With DD-PBE0 on HSE06 geometries, we obtain for the Ca_Al–Hf_Al complex in aluminum nitride (AlN) (charge -1, spin 1/2, about C1 symmetry, nucleus: Ca with 4 N at 2.19 to 2.24 Å, part of the defect, 3.11 Å from the atom with the most spin) (remark: the isotropic part lacks core polarization) an A_iso(⁴³Ca) of -0.59 MHz and an anisotropic ⁴³Ca hyperfine constant b (A∥ = a + 2b) of -0.94 MHz.